Compound & Symmetry & Functional & Magnetic moment [μB/atom] \\
\hline
monoclinic Cu$_5$Rh & No. 10 & PBEsol & 0.02 \\